Formula & Symmetry & Case & Theory & Remark & Result \\
\hline
insertion reaction Al(CH$_3$)$_2$Cl + GeH$_2$ → Al(GeH$_2$CH$_3$)(CH$_3$)Cl in the gas phase & - & - & ωB97X-D3(BJ) & - & r(Al–C) of the reacting bond in the first reactant 1.94 Å; first-reactant Mayer bond order for the Al–C bond that undergoes reaction 1.10; Hirshfeld stockholder charge of the first reactant's aluminum atom 0.58 e \\
beta-silicon nitride & P6$_3$/m & Hf-vacancy pair (HfSi–VN), charge -2, spin 1/2, on the N site with 3 Si at a mean 1.74 Å, about Cs symmetry, nucleus: N with 3 Si at 1.72 to 1.74 Å, 3.6 Å from the atom with the most spin, mean of 2 alike & PBEsol on HSE06 geometries & - & ¹⁴N isotropic hyperfine coupling constant 6.54 MHz; ¹⁴N anisotropic hyperfine constant b (A∥ = a + 2b) 1.22 MHz; C$_Q$(¹⁴N) -2.16 MHz; spin-up minus spin-down electron count in the atom's Voronoi cell 0.039 electrons \\
β2(2×4) reconstruction of otherwise bare InAs(001) & - & reaction AsH3(g) + CH3* → AsH2* + CH4(g) (exchange with a surface group; the molecule's H atom bonds to the surface group's C atom, and the rest of the molecule stays on the surface) at a surface In atom at the trench's edge, neighbouring As site occupied by H, cell area 2.96 nm² & r2SCAN+rVV10 & not checked against measurements & energy of adsorption before reaction, with negative values for bound states -0.60 eV; reaction energy from separated reactants to separated products -0.74 eV; reaction energy for the lowest-energy site found, between separated reactants and separated products -1.17 eV; ΔE$_{rxn}$ from the separated reactants to the adsorbed products, prior to desorption -0.97 eV; desorption energy of the gaseous product 0.23 eV \\
am-InGaZnO$_4$ & - & O atom (bonded to 2 In, 1 Ga and 1 Zn; 2.88 Å from the defect) at an O vacancy with one H 2.3 Å away (charge -1; as H on metal; the missing O was bonded to 3 In and 1 Ga; the metals nearest to the vacant site are In at 1.9 Å, In at 1.9 Å, Ga at 2.1 Å, In at 2.6 Å and Ga at 3.6 Å) & LAK on r2SCAN geometries & such values missed their lab check; a learned potential made the glass; it may ionize in a larger cell; metals trap two of the electrons, and in HSE06 such forms are almost never as stable as charge +1 & ¹⁷O NMR quadrupolar coupling parameter C_Q 3.15 MHz \\
monoclinic gallium(III) oxide & - & Cl-Li pair (ClO–LiGa), charge 0, spin 1/2, on the Ga site with 4 O at a mean 1.84 Å and the O site with 3 Ga at a mean 1.91 Å, about C1 symmetry, nucleus: Ga with 4 O at 1.83 to 1.86 Å, 3.22 Å from the atom with the most spin & HSE06 & the isotropic part lacks core polarization & A$_{iso}$(⁶⁹Ga) -18.6 MHz; b(⁶⁹Ga) (axial hf term, A∥ = a + 2b) 0.57 MHz \\
reaction MoO2(acac)2(g) + Al(CH3)3(g) → Mo(s) + Al(acac)(CH3)2(g) + 1/2 CH3C(O)CHCCH2(g) + 7/2 HCHO(g) & - & acac: acetylacetonate & rev-vdW-DF2 & this method missed its lab check, putting depositions too far uphill & ΔE$_{el}$ for the reaction 4.21 eV; Gibbs free energy change at 200 °C for gaseous reactants and products each at 1 bar 1.68 eV; Gibbs free energy change at 300 °C for gaseous reactants and products each at 1 bar 1.22 eV; Gibbs free energy change at 400 °C for gaseous reactants and products each at 1 bar 0.76 eV \\
amorphous InGaZnO_x (In/Ga/Zn molar ratio 10/1/1) & - & In atom (bonded to 5 O; 3.14 Å from the defect) at interstitial H (charge +1; as a hydroxyl; nearest metals In at 2.7 Å, In at 2.7 Å, In at 2.9 Å, Zn at 3.1 Å and In at 3.1 Å) & r²SCAN & such values missed their lab check, which had only other elements; a learned potential made the glass & ¹¹⁵In quadrupole coupling C_Q (eQV_zz/h) 153 MHz; electric field gradient asymmetry parameter 0.24 \\
BN (boron nitride) & F$\bar{4}$3m & H-H pair (H$_\text{i}$–H$_\text{i}$), charge +1, spin 1/2, about C3v symmetry, nucleus: B with 2 H at 1.31 to 1.42 Å and 3 N at 1.50 to 1.51 Å, 1.31 Å from the atom with the most spin & HSE06 & this charge is never the stable one; in a test radical the isotropic part was over 25% off the all-electron value & isotropic ¹¹B hyperfine coupling constant 39.9 MHz; A$_{dip}$(¹¹B) (A∥ = A$_{iso}$ + 2A_dip) 26.1 MHz \\